Computed values

1. interstitial O in a stack of amorphous HfO2 between W(110) electrodes, 3.4 Å inside the electrode from interface 1, 8.8×10¹³ per cm²: r²SCAN (remark: one site in one model) closest-neighbor bond length of the O atom, to W 1.96 Å, net Bader charge of the O atom -1.34 e